Simulation summary

When orthorhombic Au1 Ni1 Y1 in No. 74 is calculated with SG4, the density of states within about 0.2 eV of the Fermi level is 0.580 states/eV per atom. When orthorhombic Hf1 N4 Nb1 Zr2 in No. 47 is calculated with rSCAN, the density of states within about 0.2 eV of the Fermi level is 0.326 states/eV per atom. We ran r²SCAN on CaZn2GaAl in Imm2 and found that its density of states within about 0.2 eV of the Fermi level is 0.346 states/eV per atom, its Drude plasma energy (mean over directions) is 6.016 eV and its resistivity times mean free path, ρλ (mean over directions) is 12.07 10⁻¹⁶ Ω m². When hexagonal Al6 Au1 Zn2 in No. 189 is calculated with HSE06, the density of states within about 0.2 eV of the Fermi level is 0.234 states/eV per atom. We ran LDA on YNi4Ga in Cmmm and found that its density of states within about 0.2 eV of the Fermi level is 0.535 states/eV per atom. We ran HSE12 on TiNbAl4 in Amm2 and found that its density of states within about 0.2 eV of the Fermi level is 0.287 states/eV per atom. We ran r²SCAN-L on cubic Cu4 Hf1 Pd1 in No. 216 and found that its density of states within about 0.2 eV of the Fermi level is 0.479 states/eV per atom. When In3P2 in P-3m1 is calculated with HSE06 (remark: doubtful), the density of states within about 0.2 eV of the Fermi level is 0.293 states/eV per atom. When cubic Y1 Zn1 in No. 221 (using the MgY cell parameters) is calculated with LDA, the density of states within about 0.2 eV of the Fermi level is 1.174 states/eV per atom and the mean Fermi velocity is 3.120 10⁵ m/s. When orthorhombic Co1 Zr3 in No. 63 is calculated with HSE03, the density of states within about 0.2 eV of the Fermi level is 1.041 states/eV per atom. When CrMn2Ga in Fm-3m is calculated with AM05 (remark: doubtful), the density of states within about 0.2 eV of the Fermi level is 0.801 states/eV per atom, the mean Fermi velocity is 2.246 10⁵ m/s, the spin polarisation near the Fermi level is -69.20 % and the largest spin moment on one atom is 0.893 μB. When MoNi2Ga in P4/mmm (on the lattice of MoNi2Al) is calculated with BLYP, the density of states within about 0.2 eV of the Fermi level is 0.916 states/eV per atom.